We ran RPBE//r2SCAN+rVV10 on the reaction benzotriazole → C6H5N3* (with its ring open) on pristine TiN(100) (in-plane cell area 1.16 nm²) (remark: not checked against measurements) and found that its reaction energy (from the separated reactants to the adsorbed products) is -0.07 eV. We ran DFT-HSE06 on an N atom (bonded to 3 Si at 1.69 to 1.75 Å; 2.7 Å from the defect's centre; 6.5 Å into the amorphous Si3N4 from the interface) at an N vacancy (charge -2; spin moment 1 μB; 4.6 Å into the amorphous Si3N4 from the interface) in a stack of SiO2 on Si3N4 (remark: one small model of the interface; atoms move off their sites) and found that its intrinsic-atomic-orbital (IAO) charge of N (ground state) is -1.19 e. We ran scalar-relativistic ωB97M-V on a pair of neutral Be and Ta atoms in vacuum (lowest electronic state obtained, classical binary collision, repulsive part of the potential only, energy in the centre-of-mass frame) (remark: not checked against measurements) and found that its momentum-transfer cross section (at 100 eV) is 2.35 Å², its momentum-transfer cross section (at 300 eV) is 1.32 Å², its momentum-transfer cross section (at 1000 eV) is 0.616 Å² and its momentum-transfer cross section (at 3000 eV) is 0.271 Å². We ran HSE06 + one-dimensional multiphonon theory on the B interstitial (B_i) in monoclinic HfO2 (spin state with total moment 1 μB for defect charge -2 and 0 μB for defect charge -3, metastable form of the defect at charge -2) (remark: one charge is never the lowest (negative U); depends on where the coupling is taken; such values missed their lab check badly, and real capture can be far faster) and found that its direct multiphonon capture cross-section at 300 K (electron capture at charge -2) is 3.4e-19 cm², its direct multiphonon capture cross-section at 150 K (electron capture at charge -2) is 2e-20 cm², its direct multiphonon capture cross-section at 450 K (electron capture at charge -2) is 1.3e-18 cm², its direct multiphonon capture coefficient at 300 K (electron capture at charge -2) is 3.2e-12 cm³/s and its activation energy of the capture cross-section near 300 K (electron capture at charge -2) is 0.09 eV. We ran rev-vdW-DF2 on the surface reaction CNH2_ads → NH2_ads + C_ads at the Al/Sc-terminated (111) surface of Al3Sc (remark: this method missed its lab check) and found that its activation barrier from the adsorbed reactant is 1.25 eV. We ran RPBE + Boltzmann transport on AlB2-type NbB2 (P6/mmm) (remark: the same calculation in r2SCAN missed its lab check) and found that its phonon-limited resistivity at 373 K (along a) is 13.5 μΩ cm, its phonon-limited resistivity at 373 K (along c) is 13.3 μΩ cm and its phonon-limited resistivity at 373 K (averaged over directions) is 13.4 μΩ cm. When intermetallic Y2Pt (Pnma) (r²SCAN meta-GGA geometry, axes labelled c, a, b from longest to shortest) is calculated with r2SCAN + spin-orbit coupling, the mean Fermi velocity is 2.28 ×10⁵ m/s. When a surface Cu atom (bonded to 9 Cu, and to Si of the adsorbate; level with the adsorbate-free surface's top heavy atom; Cu-Cu 2.50 to 2.59 Å, Cu-adsorbate Si 2.76 Å) beside reacted SiH3Cl (split into ClH2Si (on Cu) and H (on Cu)) on pristine Cu(111) (surface coverage 1.14 nm⁻²) is calculated with r2SCAN on r2SCAN+rVV10 geometries (remark: other products may be lower), the Bader charge of Cu (ground state) is 0.08 e and the Bader charge of Cu (with the core hole, counting its charge) is 0.58 e. When Au on Si's site next to interstitial F in diamond cubic Si (Fd-3m) (charge +1, Cs but nearly C3v symmetry, local vibrational mode: the only one found about its light atoms, mainly a stretch of Si-F) is calculated with DFT-r2SCAN (remark: further local modes may be missing), the share of the mode's kinetic energy (on the defect's F) is 0.62, the share of the mode's kinetic energy (on a Si 1.62 Å from the defect's F) is 0.38 and the angle of the motion from a ⟨111⟩ direction (for the defect's F) is 0 degrees. When Al adatom on freestanding 1H-MoS2 (monolayer) with one Mo atom substituted by Nb (relaxed adsorbed position, 81 atoms per periodic cell of the sheet) is calculated with r2SCAN+rVV10, the highest filled level relative to the vacuum (on the atom's side) is -5.85 eV and the lowest empty level relative to the vacuum (on the atom's side) is -4.23 eV. When a free-standing (-111) slab of monoclinic (P21/c) ZrO2 with 2 cation layers (clean slab with optimized in-plane lattice vectors, areas as cleaved) is calculated with LDA on r2SCAN+rVV10 geometries (remark: not checked against measurements), the surface energy (mean of both faces) is 1.1 J/m², the energy relative to the bulk monoclinic (P21/c) phase is 790.8 meV per cation and the magnitude of the difference between its faces' vacuum levels is 0.00 eV. We ran rev-vdW-DF2 on the reaction TaH(Cp)* → Ta(Cp)* + H* on Si-terminated TaSi2(10-12) (remark: this method puts whole depositions too far uphill) and found that its reaction energy (each species adsorbed separately) is 0.08 eV. We ran DD-RSH-CAM on Sc on La's site in hexagonal La2O3 (P-3m1) and found that its distance from the Sc atom to its nearest neighbour, O (charge +2) is 1.99 Å, its displacement of the Sc atom from the lattice site (charge +2) is 0.44 Å, its distance from the Sc atom to its nearest neighbour, O (charge 0) is 2.00 Å, its displacement of the Sc atom from the lattice site (charge 0) is 0.50 Å, its distance from the Sc atom to its nearest neighbour, O (charge -1) is 1.99 Å and its displacement of the Sc atom from the lattice site (charge -1) is 0.49 Å. We ran DFT-r2SCAN on Sc-doped wurtzite AlN with Sc on 41.7% of cation sites ((0001) film, -1% biaxial strain, Al28Sc20N48 SQS cell, homogeneous polarization switching via the h-BN-like structure) and found that its spontaneous polarization (half the charge switched along c) is 111.7 μC/cm². We ran LDA on r2SCAN+rVV10 geometries on a shorted capacitor of wurtzite AlN (0001) between Mo(111) electrodes (8 cation planes thick, bcc Mo strained to fit the film, abrupt single-domain model) (remark: the same calculation in HSE06 missed its lab check; an electrode reconstructed) and found that its electron barrier (interface that the polarization points away from) is 2.43 eV, its electron barrier (interface that the polarization points toward) is 2.40 eV, its hole barrier (interface that the polarization points away from) is 1.89 eV and its hole barrier (interface that the polarization points toward) is 1.92 eV. We ran r2SCAN+rVV10//rev-vdW-DF2 on a layer of CN adsorbed on the silicon-terminated (210) face of TiSi (indexed with b < c < a) (slab cell with a surface area of 0.97 nm²) (remark: not checked against measurements) and found that its mean formation energy per adsorbate (9.2 per nm², against CH4(g), NH3(g) and H2(g)) is 3.05 eV. When SiH3(NiPr2) adsorbed on Ir(111)-(2×2)-O with 0.25 ML O in fcc hollows (non-dissociative adsorption, θ = 0.98 nm⁻²) is calculated with r2SCAN+rVV10 (remark: at best metastable, as a reacted form is lower in r2SCAN+rVV10), the deformation energy of the surface is 0.01 eV, the deformation energy of the adsorbate is 0.06 eV, the interaction energy of the deformed adsorbate and surface is -1.02 eV and the nonlocal dispersion term of the adsorption energy is -0.67 eV. We ran B2GP-PLYP-D3(BJ)//ωB97X-D3(BJ) on the gas-phase DEA process e⁻ + Ba(OH) → Ba + OH⁻ (remark: not checked against measurements) and found that its thermochemical threshold energy at 0 K is 2.72 eV. We ran PBEsol + transition-state theory with r2SCAN vibrations on Al2Sc (Fd-3m) (0.2 at.% excess Al) (remark: the same calculation in r2SCAN missed its lab check on diffusion in compounds; a lower path may exist) and found that its Arrhenius activation energy at 300 °C of the net-transport (not tracer) diffusivity of Al is 2.45 eV, its log10 of the net-transport (not tracer) diffusivity of Al in cm²/s at 100 °C is -33.0, its log10 of the net-transport (not tracer) diffusivity of Al in cm²/s at 300 °C is -21.5 and its log10 of the net-transport (not tracer) diffusivity of Al in cm²/s at 400 °C is -18.3. When the gas-phase reaction of PtCl2(CO)2 with SiH2Cl2 giving the oxidative-addition product PtH(SiHCl2)Cl2(CO)2 is calculated with transition-state theory with Eckart tunneling on PW6B95-D3(BJ)//ωB97X-D3(BJ) (remark: the same calculation in ωB97M-V missed its lab check on rates; may be far slower at low pressure), the log10 of the rate constant in cm³ molecule⁻¹ s⁻¹ (100 °C, high-pressure limit) is -28.5, the log10 of the rate constant in cm³ molecule⁻¹ s⁻¹ (200 °C, high-pressure limit) is -25.6, the log10 of the rate constant in cm³ molecule⁻¹ s⁻¹ (300 °C, high-pressure limit) is -23.7 and the log10 of the rate constant in cm³ molecule⁻¹ s⁻¹ (400 °C, high-pressure limit) is -22.3. When the reaction HexSH → C6H13S* + H* (by S-H scission, opening one of the surface's Si-O bonds; HexSH = hexanethiol) on amorphous SiO2 with 4.1 OH per nm² (1.45 nm² cell, gas at 10 Pa) is calculated with transition-state theory on rev-vdW-DF2//r2SCAN+rVV10 (remark: this method missed its lab check on sticking probabilities; a lower path may exist; one patch of a glass that a learned potential made; the saddle covers only part of the step; the slab has a lower form; with estimated vibrations), the log10 of the rate constant of the reaction from the adsorbed state in s⁻¹ (250 °C) is -3.1. We ran rev-vdW-DF2 on the surface reaction RhCl(PF3)2* + AlI3* ⟶ Rh(PF3)2* + AlClI3* on the Al/Rh-terminated RhAl(110) slab (remark: this method puts whole depositions too far uphill) and found that its reaction energy (each species adsorbed separately) is -0.46 eV. We ran HSE06-D3(BJ)//r2SCAN+rVV10 on the etch step (*N)2SiF2 + HF(g) → (*N)SiF3 + *NH (HF breaking the Si-N back bond; once the site has reacted with 1 HF; the site also has a dative bond to *NH2) on β-Si3N4(0001) with 6.0 × 10¹⁴ F/cm² and 6.0 × 10¹⁴ NH/cm² (A_cell = 1.50 nm²) (remark: r2SCAN+rVV10 missed its lab check on barriers; other bonds change too) and found that its reverse barrier is 2.23 eV. We ran r2SCAN+rVV10 on an H-stacked MoSe2-on-WSe2 bilayer in AbA BaB registry (planes listed from the bottom, A/B/C for anions, layers strained to share one in-plane unit cell, doped via symmetric top and back gates, Fermi-Dirac smearing of 300 K, atomic coordinates frozen) (remark: not checked against measurements) and found that its share of the carriers on layer 1 from the bottom with 3×10¹³ holes per cm² is 0.59, its share of the carriers on layer 2 from the bottom with 3×10¹³ holes per cm² is 0.41, its share of the carriers on layer 1 from the bottom with 1×10¹³ holes per cm² is 0.60, its share of the carriers on layer 2 from the bottom with 1×10¹³ holes per cm² is 0.40, its share of the carriers on layer 1 from the bottom with 0.3×10¹³ holes per cm² is 0.61 and its share of the carriers on layer 2 from the bottom with 0.3×10¹³ holes per cm² is 0.39. When a Ga atom (bonded to 5 O at 1.84 to 2.34 Å) in amorphous InGaZnO_x (In/Ga/Zn molar ratio 1/3/6) (defect-free, melt-quenched sample 1) is calculated with r2SCAN with semicore states (remark: such values missed their lab check; a learned potential made the glass; the sign means little, as η is near 1), the quadrupole coupling C_Q of ⁷¹Ga is -22.4 MHz. When the reaction Ru(CH2CHCHCH2)(PhEt)* + O* → Ru(CH2CHCHCH2)* + cyclo[C(CH2CH3)(O)CHCHCHCHCH]* on Ru(0001) (PhEt: ethylbenzene) is calculated with RPBE//rev-vdW-DF2 (remark: this method puts whole depositions too far uphill), the reaction energy (each species adsorbed separately) is 0.11 eV. When gaseous CFCl2⁻ (singlet, anion of: dichlorofluoromethyl radical) is calculated with ωB97X-D3(BJ), the zero-point energy is 0.180 eV. When the gas-phase dissociative electron attachment e⁻ + Nb(NtBu)(NEt2)2 → Nb(NEt2)2 + NtBu⁻ is calculated with PBE0-D3(BJ)//ωB97X-D3(BJ) (remark: not checked against measurements), the thermochemical threshold energy at 0 K is 4.94 eV. When gaseous SnH(vinyl)⁻ (doublet, anion of: hydrido(vinyl)tin) is calculated with ωB97X-D3(BJ), the Sn-H distance (center to ligand) is 1.800 Å, the Sn-C distance (center to ligand) is 2.197 Å and the C-Sn-H angle is 93 degrees. When C bound to the Al vacancy in intermetallic Ni2Al3 (P-3m1) (minimum-energy Al position, C coordination: 4 Ni + 1 Al) is calculated with DFT-r2SCAN, the shortest C-Ni distance is 1.97 Å, the shortest C-Al distance is 2.56 Å and the distance of C from the nearest ideal Al site (a vacated one) is 0.41 Å. We ran HSE06 on r2SCAN geometries on an extra potassium atom in amorphous hydrogenated silicon carbide (a-SiC:H) with H content of 42% (q = +1, cell-to-cell mean) (remark: not checked against measurements; the glass is a bond-switching model) and found that its barrier to migrate 10 Å from its lowest site is 1.65 eV. We ran DFT-r2SCAN on an In atom (bonded to 6 O at 2.10 to 2.36 Å) in amorphous In-Zn oxide (In:Zn = 5:1) (defect-free, quenched sample 1) (remark: such values missed their lab check, which had only other elements; a learned potential made the glass) and found that its quadrupole coupling C_Q of ¹¹⁵In is 191 MHz and its field-gradient asymmetry η is 0.54.